r2SCAN gives a (001)-oriented surface of La₂OsSiAs in C2/m a work function Φ of 2.16 eV. r2SCAN gives a (11-22)-oriented surface of TbPtP in P-6m2 a work function Φ of 3.82 eV.